First-principles data

| Compound | Space group | System | Theory | Remark | Result |
|---|---|---|---|---|---|
| B2Ga2O7Sr | #167 | neutral oxygen vacancy | r²SCAN+rVV10 | - | change in total supercell magnetisation on introducing a vacancy 0.00 μ_B |
| O9P3Sb | #9 | - | HSE06 hybrid DFT | - | formation energy -2.04 eV/atom |
| NP3Sr6 | #167 | - | r2SCAN meta-GGA | - | rigidity modulus 25 GPa; elastic modulus 61 GPa |
| Ag2GeHgS2Se2 | #5 | antisite germanium on the sulfur sublattice | the study of a defect (r²SCAN+rVV10, against HSE06's band edges) | - | formation energy of the defect with the Fermi level at mid-gap, under growth conditions that favour it 1.09 eV |
| As4CdIn2Si | #82 | - | r²SCAN+rVV10 | - | Wulff-averaged surface energy 0.74 J m-2; proportion of the equilibrium particle surface occupied by the dominant facet type 64 %; flatness of the Wulff construction 1.06; elongation of the Wulff polyhedron 1; Wadell sphericity of the Wulff polyhedron 0.93; E_form (5 nm NP) -0.099 eV/atom |
| (210) ReW3 surface | #223 | - | r2SCAN meta-GGA | - | work function Φ 4.58 eV |
| (20-21) Ni5Sc surface | #191 | - | r2SCAN meta-GGA | - | work function Φ 4.21 eV |
| PaSnSb | I4/mmm | - | r2SCAN meta-GGA | - | average volume per atom 27.1 Å³/atom |
| ordered W0.5Mo0.5O3 | #38 | arsenic on the tungsten site | r²SCAN, against HSE06's band edges | - | depth of the donor charge transition level from the CBM 1.45 eV; acceptor CTL w.r.t. VBM 1.28 eV; depth of the defect's deepest level from the nearer band edge 1.28 eV |
| Ge16In15TcTe48 | #5 | - | r²SCAN+rVV10 | the magnetic order is undecided | total magnetic moment per atom 0.03 Bohr magnetons per atom |
| ZrZn8Ge3Si4P16 | I-4 | - | r²SCANh | - | total magnetic moment per atom 0.00 Bohr magnetons per atom |
| Fe3Ni | #65 | neutral nickel vacancy, Ni-rich growth conditions | r2SCAN meta-GGA | - | formation energy 1.65 eV |
| (10-10) Al7Ca3Cu2 surface | #166 | - | r2SCAN meta-GGA | - | E_surf 1.07 J m-2 |
| MgMoN2 | P63/mmc | - | DD-r²SCANH with spin-orbit coupling | - | DD-r²SCANH Eg(min. direct) − Eg(fundamental) 0.99 eV |
| Al2Cu2SSe3 | #5 | gap: own, wavelength: 589, thickness: 500 | r²SCAN with independent particles and B3LYP's gap, where absorption reaches 1 per μm | - | photon energy at which the absorption coefficient reaches 1 μm⁻¹ 2.79 eV |
| CsCl-type RhIn | Pm-3m | (211) surface | r2SCAN meta-GGA | - | work function Φ 4.50 eV |